compound & symmetry & method & result \\
\hline
monoclinic Sr$_{2}$Pd$_{2}$Sb & C2/c & r²SCAN & crystallographic density D$_{x}$ 6.74 g/cc; signed distance to the hull of all other phases (positive above) 58 meV per atom; atomisation energy per atom 3.74 eV atom⁻¹; Fermi-level density of states 0.40 per eV per atom \\
rhombohedral Th$_{2}$CN & R$\bar{3}$m & r²SCAN & crystallographic density D$_{x}$ 11.05 g/cc; atomisation energy per atom 7.17 eV atom⁻¹; Fermi-level density of states 0.314 per eV per atom \\
orthorhombic WMoC$_{2}$ & Pmm2 & r²SCAN & crystallographic density D$_{x}$ 12.11 g/cc; signed distance to the hull of all other phases (positive above) 1 meV per atom; Fermi-level density of states 0.17 per eV per atom \\
monoclinic CaLaMgTaO$_{6}$ & Pc & r²SCAN & crystallographic density D$_{x}$ 6.48 g/cc; signed distance to the hull of all other phases (positive above) -22 meV per atom; atomisation energy per atom 6.66 eV atom⁻¹ \\
tetragonal Hf$_{7}$Sn$_{8}$VF$_{48}$ & I4/mmm & r2SCAN0 & crystallographic density D$_{x}$ 3.97 g/cc; signed distance to the hull of all other phases (positive above) 100 meV per atom \\
triclinic LiAl$_{7}$Ti$_{8}$N$_{16}$ & P$\bar{1}$ & r²SCAN & crystallographic density D$_{x}$ 4.67 g/cc; signed distance to the hull of all other phases (positive above) 191 meV per atom; atomisation energy per atom 5.97 eV atom⁻¹; Fermi-level density of states 0.28 per eV per atom \\
triclinic Sc$_{11}$Ta$_{3}$O$_{24}$ & P1 & r²SCAN & crystallographic density D$_{x}$ 5.47 g/cc; signed distance to the hull of all other phases (positive above) 5 meV per atom; atomisation energy per atom 7.26 eV atom⁻¹ \\
Sc2Ni2In & P4/mbm & GGA-PBEsol & crystallographic density D$_{x}$ 6.49 g/cc; signed distance to the hull of all other phases (positive above) 12 meV per atom; Fermi-level density of states 0.58 per eV per atom \\